DFT results

[HSE06 hybrid DFT] MgLaCuP2 in P3m1, -0.8% biaxial strain in the (11-20) plane: theoretical smallest direct gap = 1.858 eV, E(ε) − E(0) = 1.387 meV/atom, average of the two in-plane principal stresses (tension taken as positive) = -1.355 GPa
[HSE06 hybrid DFT] calcium metagermanate perovskite in No. 62: theoretical smallest direct gap = 3.997 eV
[PBE0+SOC] Hg2Zn3S4Se in No. 119: theoretical smallest direct gap = 1.854 eV
[PBE0] Sc7AlN8 in No. 123: theoretical smallest direct gap = 1.648 eV
[HISS] Li7TaO6 in R3, -2.4% biaxial strain in the (0001) plane: theoretical smallest direct gap = 7.275 eV
[r2SCAN+D3(BJ)-ATM] Cs2TeO4 in I-42m, on the lattice of Rb2TeO4: theoretical smallest direct gap = 3.855 eV
[HISS] Ag2ZnSiS4 in No. 7, uniaxial strain ε = -3% along [001]: theoretical smallest direct gap = 3.705 eV, E(ε) − E(0) = 3.473 meV/atom, uniaxial stress (tension positive) = -1.727 GPa; vs measured: unstrained Ag2ZnSiS4 (monoclinic, Pc): band gap = 3.28 eV (direct)
[HSE06 hybrid DFT] BeZn2S3 in No. 44, pressure: 9 GPa: theoretical smallest direct gap = 4.195 eV
[HSE06 hybrid DFT] SrCa2NAs in No. 123, same cell size and shape as SrCa2NSb: theoretical smallest direct gap = 1.016 eV
[HSE06 hybrid DFT] AlBAs2 in No. 115, +1.6% [001] uniaxial strain, lateral dimensions fixed: theoretical smallest direct gap = 1.515 eV
[AM05] ScAl2CNO in No. 166, +3% [11-20] uniaxial strain, lateral dimensions fixed (remark: doubtful: the gap is so narrow that the bands may be crossed or inverted): theoretical smallest direct gap = 0.588 eV
[HSE06+D3(BJ)] Te2Se in No. 160, pressure: 0.5 GPa: theoretical smallest direct gap = 0.907 eV